First-principles data

Within PET-OMat-S (machine-learned potential), stannite SnCu2BeS4 is found to have a wavenumber of the lowest-lying optical phonon at the Brillouin zone centre (negative if imaginary) of 81.77 cm⁻¹.